{"compound": "Sn5Mg", "space_group": "P-62m", "method": "LDA", "remark": "doubtful: it includes the strain energy of another functional's geometry", "ΔHf [eV atom⁻¹]": -0.03}
{"compound": "GaSr2SiN", "space_group": "P21/m", "method": "PET-OMat-S (machine-learned potential)", "ΔHf [eV atom⁻¹]": -0.61}
{"compound": "Bi3Au4Na2Rb6Sb", "space_group": "Cm", "method": "HSE06", "ΔHf [eV atom⁻¹]": -0.44}
{"compound": "CuAg6", "space_group": "Immm", "method": "PBEsol", "remark": "doubtful: a reported test of magnetic order or of stability may not show what is said of it", "ΔHf [eV atom⁻¹]": 0.05}